DFT results

Cd2ZnSe3, (110) film, about 8 Å thick ({21-30} on the underlying hexagonal axes), with S for the outermost Se
functional: PBEsol
average nearest-neighbor distance ⟨dNN⟩: 2.444 Å
thickness between the outermost atoms: 7.118 Å
separation between a replacement atom and the closest atom in the rest of the thin film: 2.290 Å

Li3SbO4 (P2/c)
functional: LDA
remark: doubtful: it includes the strain energy of another functional's geometry
heat of formation: -2.11 eV per atom

Pu2LaB6C3 (R-3m)
functional: PET-OMat-S (machine-learned potential)
remark: not the ground state
heat of formation: -0.46 eV per atom

Al2Ga6N5As3 (P1), neutral native As interstitial, supercell of 32 atoms
functional: PBEsol
electronic density of states near the Fermi level (within about 0.4 eV): 0.103 states/eV per atom

Ni4Co3 (I4/mmm)
functional: PBEsol+DMFT
largest paramagnetic-state d-shell local moment at long times: 1.111 μB
maximum instantaneous local moment of a d shell: 1.687 μB

KTe3O6F (R-3), Ba substituting for K, 1 in 4
functional: SOGGA
energy of substitution: -1.02 eV

Zn3Fe4 (I4/mmm), (1 0 1) face, 8.6 Å thick film
functional: PBEsol
electronic density of states near the Fermi level (within about 0.2 eV): 0.872 states/eV per atom
spin polarisation near the Fermi level: -24.27 %
largest on-site spin moment: 2.727 μB

BaS (R-3m), +0.8% biaxial strain in the (111) plane
functional: PBEsol
unit cell dimension a: 4.521 Å
c lattice constant: 10.90 Å

Sn2In4Au3 (I-4m2), (1 0 0) face, 4.6 Å thick film
functional: HSE06
WF: 4.13 eV

D019 Ir3W (P6_3/mmc), Ge-for-W substitution, 1 out of 6
functional: vdW-DF
remark: doubtful: it includes the strain energy of another functional's geometry
energy of substitution: 1.34 eV

PbB2Se4 (I422), (1 0 0) face, 3.7 Å thick film
functional: HISS+SOC
ionization potential: 5.96 eV

rocksaline MoMgN2, Bi-for-Mg substitution, 1 out of 8
functional: SevenNet-0 (machine-learned potential)
energy of substitution: 5.28 eV

HgZnS2 (Cm), (010) surface, 3.9 Å film
functional: HISS
calculated lowest direct band-gap energy E_dir: 3.179 eV

Au5Y3 (P-62m)
functional: PBEsol
softest optical mode frequency at q = 0 (negative if unstable): 31.42 cm^-1

AlPtCoTi (I-4m2), vanadium-for-Ti substitution, 1 out of 8
functional: MGGAC
electronic density of states near the Fermi level (within about 0.4 eV): 0.523 states/eV per atom
spin polarisation near the Fermi level: 18.89 %
net μ_spin per cell: 5.081 μB
largest on-site spin moment: 1.059 μB

K2TaSnO6 (Fm-3m), Ge substituting for Sn, 1 in 4
functional: r2SCAN
unit cell dimension a: 8.012 Å
avg. dopant–NN distance (6 neighbors): 1.944 Å
atomic volume change ΔΩ/Ω0: -2.452 %

Pd8Nb3Ta (Immm)
functional: r2SCAN
heat of formation: -0.41 eV per atom

Nb2MnGe (Ama2)
functional: PBEsol
transverse sound velocity vt of the polycrystalline aggregate: 3.307 km/s
Debye temperature from elastic constants: 448.2 K

Ti3Hf5C8 (P1), neutral Ti-on-Hf antisite defect (site 3 of 5), vs. pure elements, 48 atoms/cell
functional: r2SCAN
formation energy E_f: 0.36 eV

CdSrRb2As2 (P-4m2), neutral Rb vacancy defect, vs. pure elements, 24 atoms/cell
functional: PET-OMat-S (machine-learned potential)
formation energy E_f: 1.45 eV

BaGeAs2 (I-42d), (110) surface, 10.5 Å film
functional: HSE06
conduction band minimum below the vacuum level: 2.86 eV

Ta4W3 (I4/mmm)
functional: r2SCAN
unit cell dimension a: 3.222 Å
c lattice constant: 22.90 Å

Sn3AuPd12 (P4/mmm), neutral Pd vacancy defect (site 2 of 5), supercell of 32 atoms
functional: r2SCAN
mean radial shift ⟨Δr⟩ of the defect's first neighbours (negative if inward): -0.039 Å
greatest distance moved by any host atom: 0.068 Å

Pt2SnHfSe8 (C2/m), neutral Se vacancy defect (site 2 of 4), supercell of 24 atoms
functional: r2SCAN+rVV10
electronic density of states near the Fermi level (within about 0.4 eV): 0.200 states/eV per atom

Pd6CaAs4 (P-6m2), neutral Pd vacancy defect (11-fold site), vs. pure elements, 33 atoms/cell
functional: r2SCAN
formation energy E_f: 0.90 eV

Zn3MgO4 (Pmmm)
functional: SevenNet-0 (machine-learned potential)
G_Hill: 55.90 GPa
E_VRH: 151.2 GPa
ν_VRH: 0.352
longitudinal wave velocity of the polycrystalline aggregate: 6.463 km/s
transverse sound velocity vt of the polycrystalline aggregate: 3.086 km/s
Debye temperature from elastic constants: 478.7 K

Pd2AuSn (P4/mmm), neutral Au vacancy, 32-atom cell
functional: PBEsol
electronic density of states near the Fermi level (within about 0.4 eV): 0.475 states/eV per atom

ZrTiSeTe3 (Pm), Al substituting for Ti, 1 in 4
functional: r2SCAN+D3(BJ)
energy of substitution: 1.74 eV

Sc4RhPd3 (P4/mmm)
functional: HSE06
electronic density of states near the Fermi level (within about 0.4 eV): 0.482 states/eV per atom

Pt6CrSb (P4/mmm), neutral Cr vacancy defect, supercell of 32 atoms
functional: HSE06
electronic density of states near the Fermi level (within about 0.4 eV): 0.431 states/eV per atom
spin polarisation near the Fermi level: 9.75 %
net μ_spin per cell: 15.48 μB
largest on-site spin moment: 3.487 μB

Hf2Ti4SiGeO16 (Immm)
functional: SevenNet-0 (machine-learned potential)
G_Hill: 101.8 GPa
E_VRH: 261.7 GPa
largest normal-mode wavenumber at the simulation cell's Brillouin-zone center: 781.4 cm^-1
ν_VRH: 0.285
longitudinal wave velocity of the polycrystalline aggregate: 7.631 km/s
transverse sound velocity vt of the polycrystalline aggregate: 4.185 km/s

SnIn2ZnP4 (I-42m), Ti-for-In substitution, 1 out of 8
functional: PBEsol
net μ_spin per cell: 0.995 μB
largest on-site spin moment: 0.639 μB